DFT results

[DFT (r2SCAN)] Ta3Ni20B6 [Fm-3m, cubic]: ΔE_f = -0.38 eV per atom
[DFT (r2SCAN)] Hf2IrGa2 [P4/mnc, tetragonal]: ΔE_f = -0.78 eV per atom
[DFT (r2SCAN)] Sr3Ir2Ge4 [C2/m]: minimum iridium–germanium bond distance d_min = 2.37 Å, minimum strontium–germanium bond distance d_min = 3.33 Å, minimum strontium–iridium bond distance d_min = 3.37 Å
[DFT (r2SCAN)] Rh2CuIn [P4/mmm, tetragonal]: worst-axis ρ_0λ = 12.6 ×10⁻¹⁶ Ω m²
[DFT (r2SCAN)] Sc3PdGaAl2Ge2 [Amm2, orthorhombic]: CIELAB lightness L* = 77, CIELAB a* (+ red, − green) = -1, CIE 1976 b* coordinate = 1, CIELAB chroma C* = 2
[DFT (r2SCAN)] Ni3GaGe3 [R-3, rhombohedral]: mean atomic volume = 14.4 Å3/atom
[hybrid DFT (HSE06)] Cs3Ho2YS6 [C2/m, monoclinic] (remark: 4f levels left out): calculated direct gap E_g^dir = 3.37 eV
[DFT (r2SCAN)] Bi2O2S [P-3m1, trigonal]: CBM effective mass = 0.31 m_e
[DFT (r2SCAN)] Pd4GaAs [Pnma, orthorhombic]: calculated E_gap = 0.00 eV
[DFT (r2SCAN)] Ti2RhAu [I4/mmm, tetragonal]: electronic density of states N(E_F) with SO coupling = 0.74 per eV per atom
[DFT (r2SCAN)] In3O2F5 [Pnma, orthorhombic]: distance to the convex hull = 9 meV atom⁻¹, E_coh per atom = 4.22 eV per atom, crystallographic density D_x = 6.70 g/cm3
[r2SCAN+rVV10] Tl3BrF2 [P21/m, monoclinic]: K/μ = 3.45, longitudinal acoustic velocity = 1.83 km/s, shear sound velocity = 0.84 km/s, average elastic wave velocity v_m = 0.94 km/s, Debye temperature (Θ_D) = 95 K, amorphous limit of the lattice thermal conductivity = 0.22 W/m·K